1. gas-phase reaction ZnCl2 + H2S → ZnCl(SH) + HCl: r2SCAN-D4//PBE0-D3(BJ) (remark: not checked against measurements) molar enthalpy of reaction, Δ_rH_m, at 298 K 28.8 kJ mol⁻¹
2. aqueous reaction H3PO4 + [Si(OH)3(OAl(OH)3)]⁻ → [P(O)(OH)2(OAl(OH)3)]⁻ + Si(OH)4, 1 molar in pure water, molecules treated as undissociated, explicit solvent omitted: ωB97M-V/C-PCM//B3LYP-D4 (remark: checked against only a few measurements) Gibbs free energy change for the reaction at 25 °C -34.6 kJ mol⁻¹
3. reaction NFBr(g) + e⁻ → NF(g) + Br⁻(g): PBE0-D3(BJ)//ωB97X-D3(BJ) (remark: not checked against measurements) thermochemical reaction threshold ΔE(0 K) -1.73 eV
4. amorphous InGaZnO₄ generated with a cooling rate of 3 K/ps, O atom (bonded to 2 In, 1 Ga and 1 Zn; 3.06 Å from the defect) at interstitial H (charge +1; as a hydroxyl; nearest metals Zn at 2.4 Å, In at 2.6 Å, In at 2.7 Å, In at 2.8 Å and In at 2.8 Å): DFT-r2SCAN (remark: not checked against measurements; a learned potential made the glass; without the cell's charged background, about 0.2 eV higher per unit of positive charge; with the core hole its sign may differ) initial-state oxygen 1s core-electron binding energy minus its mean value in the film without defects 0.16 eV, O 1s binding energy shift without final-state effects, relative to the same atom in the absence of the defect 0.07 eV
5. dissociation of adsorbed CH₃CCH into adsorbed CH₃CC and H on the Al/Co-terminated CoAl(110) surface: harmonic transition-state theory on r2SCAN+rVV10//rev-vdW-DF2 (remark: the same calculation in rev-vdW-DF2 missed its lab check on barriers; the slab's lower magnetic state isn't used) log10 of the forward rate constant in s⁻¹ at 200 °C 3.9, log10 of the forward rate constant in s⁻¹ at 300 °C 5.7, log10 of the forward rate constant in s⁻¹ at 400 °C 7.0, log10 of the reverse reaction rate per site in s⁻¹ at unit coverages and 300 °C 5.0, log10 of the probability of reaction per surface impingement from the gas at 300 °C 0.0
6. O interstitial in an W(110)/amorphous HfO₂/W(110) stack, 1.2 Å from the outermost atomic plane of the electrode at interface 1, 8.8×10¹³ cm⁻²: DFT-HSE06 (remark: one site in one model; includes a wider rearrangement of the stack; only its sign was checked against measurements) Δφbn (positive if EWF rises) 0.03 eV
7. gaseous Mo(NtBu)(NMe2)2, name: (tert-butylimido)bis(dimethylamido)molybdenum: ωB97M-V//ωB97X-D3(BJ) (remark: not checked against measurements) anion VDE 0.76 eV
8. rhombohedral yttrium oxide fluoride [R3̄m], substitutional In impurity at the Y site: DFT-r2SCAN nearest-neighbor In-O distance (charge state 0) 2.13 Å, In off-site displacement, q = 0 0.07 Å, nearest-neighbor In-O distance (charge state -2) 2.47 Å, In off-site displacement, q = -2 0.02 Å
9. gaseous BCl3(NH3), name: amminetrichloroboron: ωB97M-V//ωB97X-D3(BJ) E(cation, optimized) − E(cation, neutral geometry) -0.48 eV
10. unsupported 6-cation-layer ZrO₂ (001) slab cleaved from the tetragonal P42/nmc phase, Miller indices referred to a 3.6 × 3.6 × 5.2 Å cell, 1 HCl adsorbed per 26 Å² surface cell on each side: r2SCAN+rVV10 (remark: not checked against measurements; the film left that phase as it relaxed, and what it became depends on the search) interlayer spacing between cation layers 1 and 2 (numbered from the surface, averaged over both faces) 2.688 Å, interlayer spacing between cation layers 2 and 3 (numbered from the surface, averaged over both faces) 2.683 Å, interlayer spacing between cation layers 3 and 4 (numbered from the surface, averaged over both faces) 2.685 Å
11. amorphous In₂O₃ (a-In₂O₃), O atom (neighbours In at 2.12 Å (which has 5 O), In at 2.15 Å (5 O), In at 2.24 Å (4 O), In at 2.43 Å (5 O); 2.59 Å from the defect) at interstitial H (charge -1; as H on metal; nearest metals In at 1.9 Å, In at 1.9 Å, In at 2.6 Å, In at 2.6 Å and In at 3.8 Å): LAK on r2SCAN geometries (remark: such values missed their lab check; a learned potential made the glass; usually not the lowest form at this charge) NQCC C_Q for ¹⁷O 1.86 MHz, asymmetry parameter η of the electric field gradient tensor 0.86
12. aqueous oxidation of the Ge-Ge bond of GeH3-GeH3 (a cluster model of germanium) by HO2⁻, etchant conc. 1 M, single-step oxidation, 3 added explicit H₂O: r2SCAN-D4/SMD//B3LYP-D4 (remark: this method missed its lab check; ωB97M-V's barriers for Ge and SiGe are far above those from measured etch rates) overall free-energy barrier ΔG‡ (25 °C, largest climb from the reactants or any earlier minimum) 80.9 kJ mol⁻¹, log10 of the reaction rate per bond in 1/s from the Eyring equation at 25 °C with 1 M etchant -1.4